Formula, Space group, System, Method, Remark, E_vac − E_CBM [eV], measured
hexagonal Ba3(BO3)As, "P6_3/mmc, hexagonal", "(11-24) surface plane, terminated by BaO over BaBOAs, from the bulk band edges", DFT-HSE06, -, 0.67, -
tetragonal zinc indium tin antimonide (ZnIn2SnSb4), "I-42m, tetragonal", "(001) surface plane, terminated by half a plane of Sb over 2 In, from the bulk band edges", DFT-HSE06, -, 4.31, -
dolomite CaMg(CO3)2, "R-3, rhombohedral", "(0001) surface plane, terminated by half a plane of Mg over CO3, from the bulk band edges", DFT-r2SCAN, -, 1.02, -
orthorhombic neptunium iodide (NpI3), "Cmcm, orthorhombic", "(001) surface plane, terminated by I over NpI, I and I, from the bulk band edges", DFT-HSE06, -, 4.06, -
Cu2Ga2TeS3, C2, "(001) surface, ending in S over Ga, from the bulk band edges", DFT-r2SCAN, -, 4.48, -
La2MgZnS5, Cmc21, "(010) surface, ending in S over Mg, from the bulk band edges", DFT-HSE06, -, 4.09, -
spinel Dy2CdS4, -, "(100) surface plane, terminated by half a plane of Cd over Dy2S4, from the bulk band edges", r2SCAN+rVV10, 4f levels left out, 4.62, -
monoclinic ordered BeSiAs1.5P0.5, "C2, monoclinic", "(110) surface plane, terminated by half a plane of As over Be, As and Si, from the bulk band edges", DFT-HSE06, -, 3.45, -
tetragonal strontium tin selenide (Sr4SnSe5), "I4, tetragonal", "(110) surface plane, terminated by SnSe over SrSe, from the bulk band edges", r2SCAN+rVV10, -, 3.17, -
orthorhombic calcium hafnium sulfide (CaHfS3), "Pnma, orthorhombic", "(100) surface plane, terminated by 2 S over Ca, from the bulk band edges", DFT-HSE06, -, 4.31, -
beta-SbO2, C2/c, "(111) surface, ending in O over O, O and SbO, from the bulk band edges", DFT-r2SCAN, -, 4.49, -
chalcopyrite In0.5Al0.5As, "I-42d, tetragonal", "(110) surface plane, terminated by As over InAl, from the bulk band edges", DFT-HSE06, -, 3.89, -
HfTi2Ni4Sb4, I-42m, "(110) surface, ending in Ni over Ti2Sb2, from the bulk band edges", DFT-HSE06, -, 3.78, -
tetragonal SiS2, I-42d, "(110) surface, ending in S over Si, from the bulk band edges", DFT-HSE06, -, 3.90, -
orthorhombic cadmium zinc sulfide (Cd2ZnS3), "Imm2, orthorhombic", "(100) surface plane, terminated by Cd2ZnS3 over Cd2ZnS3, from the bulk band edges", DFT-HSE06, -, 4.27, -
orthorhombic calcium chromium nitride (Ca3CrN3), "Cmcm, orthorhombic", "(010) surface plane, terminated by Ca over Ca2N3, from the bulk band edges", DFT-HSE06, "The ionisation energy lies outside the usual range, so it may be wrong", 0.71, -
15R-ZnS, R3m, "(01-12) surface, ending in half a plane of Zn over S, Zn and S, from the bulk band edges", DFT-HSE06, -, 3.39, "ZnS (cubic, F-43m): electron affinity 3.9 eV (298 K)"
tetragonal ordered Hf0.5Zr0.5O2, "I4_1md, tetragonal", "(211) surface plane, terminated by O over Hf, O, O and Hf, from the bulk band edges", DFT-r2SCAN, -, 2.74, -
tetragonal yttrium scandium nitride (YScN2), "P4/mmm, tetragonal", "(110) surface plane, terminated by YScN2 over YScN2, from the bulk band edges", DFT-r2SCAN, -, 2.96, -
monoclinic C4H16I4N2O2Pb, "P2_1/c, monoclinic", "(010) surface plane, terminated by H over HI, from the bulk band edges", r2SCAN+rVV10, -, 3.38, -
hexagonal SiC, "P6_3mc, hexagonal", "(10-10) surface plane, terminated by SiC (out of Si5C5) over Si4C4 (out of Si5C5) and Si6C6, from the bulk band edges", DFT-HSE06, -, 3.31, "SiC (6H, P63mc): electron affinity 3.3 eV"
rhodochrosite (MnCO3), R-3c, "(10-14) surface, ending in O over MnCO, from the bulk band edges", DFT-HSE06, -, 1.68, -
Ba3CaRu2O9, P63/mmc, "(0001) surface, ending in half a plane of Ca over 3 O, from the bulk band edges", DFT-HSE06, -, 1.27, -
beta-Ga2O3, C2/m, "(20-1) surface, ending in half a plane of Ga over 2 O, from the bulk band edges", DFT-r2SCAN, -, 4.60, Ga2O3 (C2/m): electron affinity 4 eV
rhombohedral potassium scandium oxide (KScO2), "R-3m, rhombohedral", "(10-14) surface plane, terminated by O over KSc, from the bulk band edges", DFT-HSE06, -, -0.44, -
rhombohedral calcium magnesium telluride (Ca4MgTe5), "R-3m, rhombohedral", "(10-14) surface plane, terminated by Te (out of CaTe) over Ca (out of CaTe), Te (out of CaTe), Ca (out of CaTe) and MgTe, from the bulk band edges", DFT-HSE06, -, 3.46, -
hexagonal Y2O2(CN2), "P6_3/mmc, hexagonal", "(10-11) surface plane, terminated by O over N, from the bulk band edges", DFT-HSE06, -, 2.01, -
triclinic sodium cobalt oxide (Na4CoO4), "P-1, triclinic", "(110) surface plane, terminated by Na over O, from the bulk band edges", DFT-HSE06, -, 1.79, -
monoclinic TeO2, "C2/c, monoclinic", "(010) surface plane, terminated by Te over 2 O, from the bulk band edges", DFT-HSE06, -, 2.04, -
monoclinic Sc2GeTe4, "C2/m, monoclinic", "(40-1) surface plane, terminated by half a plane of Ge over Te, from the bulk band edges", r2SCAN+rVV10, -, 4.43, -
rhombohedral barium magnesium platinum oxide (Ba3MgPtO6), "R-3c, rhombohedral", "(11-20) surface plane, terminated by 2 Ba over 2 O, from the bulk band edges", DFT-HSE06, -, -0.75, -
tetragonal ScIn(AsO4)2, "I-4m2, tetragonal", "(100) surface plane, terminated by 2 O over ScInAs2O4, from the bulk band edges", DFT-r2SCAN, -, 4.75, -